## Nb$_2$Te$_2$ICl$_5$ (space group P2)
r2SCAN+D4 results
magnetization M: 0.00 μB per atom

## Hf3Os3Be2Si (space group P-62m)
r2SCAN results
mass per unit volume: 14.49 g/cm3
formation energy ΔE$_{cp}$ relative to the most competing phases: 70 meV atom⁻¹
cohesive energy: 6.87 eV/atom
DOS at the Fermi level: 0.38 per eV per atom

## SrBiSe2F (space group P4/nmm)
r2SCAN+rVV10 results
magnetization M: 0.00 μB per atom

## K$_2$PH$_2$ (space group Cm)
r2SCAN results
calculated E$_g$^dir: 1.88 eV

## PbTa$_2$O$_6$ (space group R$\bar{3}$m)
r2SCAN results
V/N: 13.6 Å³/atom

## VF$_2$ (space group P$\bar{3}$m1)
r2SCAN+U results
formation energy per atom: -2.89 eV/atom

## BiScO$_2$Cl$_2$ (space group P4mm)
r2SCAN+rVV10 results
formation energy per atom: -2.33 eV/atom

## MnB$_2$O$_4$ (space group P2$_1$)
r2SCAN+U results
mass per unit volume: 3.96 g/cm3
formation energy ΔE$_{cp}$ relative to the most competing phases: 33 meV atom⁻¹

## Ba$_2$TeBrCl$_2$ (space group I4/mmm)
r2SCAN results
V/N: 36.6 Å³/atom

## TlCrCl$_3$ (space group C2/c)
r2SCAN+U+rVV10 results
calculated E$_g$^dir: 1.59 eV

## SbP$_6$Cl$_3$ (space group P31m)
r2SCAN+rVV10 results
formation energy per atom: -0.34 eV/atom

## LaAgAu (space group Pnma)
r2SCAN results
bulk elastic modulus: 77 GPa